Simulation summary

crystal  symmetry  theory  result
CoNbTe2  P3m1  r²SCAN+rVV10  mean Bader charge (Co) -0.42 e; mean Bader charge (Nb) 1.29 e; mean Bader charge (Te) -0.43 e
Na3Co5O10  Cm  r²SCAN+U  mean Bader charge (Na) 0.88 e; mean Bader charge (Co) 1.56 e; mean Bader charge (O) -1.05 e
CsAgHgTe2  C2/m  r²SCAN+rVV10  mean Bader charge (Cs) 0.77 e; mean Bader charge (Ag) 0.14 e; mean Bader charge (Hg) 0.10 e; mean Bader charge (Te) -0.51 e
TaCoGe  Pnma  r2SCAN  mean Bader charge (Ta) 1.24 e; mean Bader charge (Co) -0.43 e; mean Bader charge (Ge) -0.81 e
dichromium carbide  Pnma  r2SCAN  mean Bader charge (Cr) 0.80 e; mean Bader charge (C) -1.61 e
Ag2HfF6  P2_1/c  r2SCAN  mean Bader charge (Ag) 0.82 e; mean Bader charge (Hf) 2.90 e; mean Bader charge (F) -0.76 e
Zr4GaC3  P6_3/mmc  r2SCAN  mean Bader charge (Zr) 1.84 e; mean Bader charge (Ga) -1.10 e; mean Bader charge (C) -2.09 e
BiMgO3  Pnma  r2SCAN  mean Bader charge (Bi) 2.17 e; mean Bader charge (Mg) 1.76 e; mean Bader charge (O) -1.31 e
Tl2CuS6  C2/c  r²SCAN+rVV10  mean Bader charge (Tl) 0.64 e; mean Bader charge (Cu) 0.59 e; mean Bader charge (S) -0.31 e
Sc3AuO  I4/mcm  r2SCAN  mean Bader charge (Sc) 1.53 e; mean Bader charge (Au) -3.03 e; mean Bader charge (O) -1.56 e
Li3GaGeO5  Pna21  r2SCAN  mean Bader charge (Li) 0.90 e; mean Bader charge (Ga) 1.92 e; mean Bader charge (Ge) 2.42 e; mean Bader charge (O) -1.41 e
K2AuBi  Cmcm  r²SCAN+rVV10  mean Bader charge (K) 0.75 e; mean Bader charge (Au) -0.70 e; mean Bader charge (Bi) -0.80 e
Zr3PdPt2ZnAl2  Amm2  r2SCAN  mean Bader charge (Zr) 1.72 e; mean Bader charge (Pd) -2.49 e; mean Bader charge (Pt) -2.67 e; mean Bader charge (Zn) -0.14 e; mean Bader charge (Al) 1.41 e
Cu6InAl  Pmm2  r2SCAN  mean Bader charge (Cu) -0.31 e; mean Bader charge (In) 0.40 e; mean Bader charge (Al) 1.48 e
ZrTi2Cu  Immm  r2SCAN  mean Bader charge (Zr) 0.81 e; mean Bader charge (Ti) 0.33 e; mean Bader charge (Cu) -1.47 e
Sc2InN  Cmcm  r2SCAN  mean Bader charge (Sc) 1.51 e; mean Bader charge (In) -0.99 e; mean Bader charge (N) -2.04 e